Compound  System  Functional  Remark  Mean Cl-Si ICOHP (added Cl bonded to 1 Si) [eV]  Mean Cl-Si bond order ICOBI (added Cl bonded to 1 Si)
initially unpassivated, dimerized silicon (100) in the buckled p(2×2) structure, after adsorbing 5.1 chlorine atoms per nm²  surface unit cell of 1.18 nm²  r2SCAN+rVV10  from a provisional projection  -7.19  0.91